Computed values

With PBEsol, we obtain for HgMgS2 in Pmmn a calculated band gap of 0.00 eV.
With HISS, we obtain for AlGa5N4As2 in P3m1 a calculated band gap of 0.00 eV.
With HSE06, we obtain for Cu2InSiS4 in I-42m a calculated band gap of 0.00 eV.
Calculations on HgRb4P2 in R-3m with HSE06 yield a calculated band gap of 1.35 eV.
In the lab, unstrained BiCsS2 (β, CsSbS2 type, P21/c) shows a band gap of 1.43 eV. Calculations on BiCsS2 in R3m (in the TlBiS2 lattice) with evGW0@r2SCAN yield a calculated band gap of 1.91 eV.
With vdW-DF-C09, we obtain for CoPdAgIn in Pmmm (+1.5% shear strain between [001] and [010]) (remark: doubtful: it relaxed to a cell whose proportions differ from the given one's by over 8%) a calculated band gap of 0.00 eV.
With B3PW91, we obtain for FrTlBr2 in R-3m a calculated band gap of 4.45 eV.
Calculations on Al3Ru2Rh in P4/mmm with HSE06 yield a calculated band gap of 0.00 eV.
With HSE06, we obtain for InZnAgMn in P4mm (-0.75% uniaxial deformation along [110]) (remark: doubtful: it relaxed to a cell whose proportions differ from the given one's by over 8%) a calculated band gap of 0.00 eV.
Calculations on InPS3Se in P1 with r2SCAN yield a calculated band gap of 2.55 eV.
Calculations on AlB2-type zirconium diboride with PBEsol yield a calculated band gap of 0.00 eV.
With HLE16, we obtain for TlKRb2I4 in P2/m a calculated band gap of 4.95 eV.